Simulation summary

Compound, Symmetry, Method, Remark, Total magnetic moment per atom [μB per atom]
Ba8SrCa7Mo8F56, P1, r2SCAN+U, the magnetic order is undecided, 0.30
calcium tantalum niobium oxide Ca₈Ta₁₁NbO₃₈, No. 3, r2SCANh, -, 0.00
C₂Sm₂Te, No. 15, HSE06, 4f moments left out, 0.00
WPd₂ intermetallic, No. 71, r²SCAN, -, 0.00